Computed values

Within r2SCAN shifted to the HSE06 gap, K2WO2(P2O7) (C2/c) is found to have a refractive index extrapolated to infinite wavelength of 1.66, an electronic contribution to the dielectric constant of 2.77, a n(589 nm) of 1.69, a double refraction at long wavelengths of 0.029, a birefringence at a wavelength of 589 nm of 0.030 and an Abbe number of 42.
Within r2SCAN shifted to the HSE06 gap+SOC, Rb4BiPa3O12 (Im-3m) is found to have a refractive index extrapolated to infinite wavelength of 2.07, an electronic contribution to the dielectric constant of 4.28, a n(589 nm) of 2.16, a lowest photon energy with direct absorption coefficient α_dir ≥ 1 μm⁻¹ of 2.91 eV, a calculated onset energy in excess of the band gap E_g of 0.43 eV and a lowest photon energy with direct absorption coefficient α_dir ≥ 10 μm⁻¹ of 3.32 eV.